r2SCAN gives the (101) HfMoSi surface (Pnma, no. 62) a surface energy σ of 2.51 J/m^2.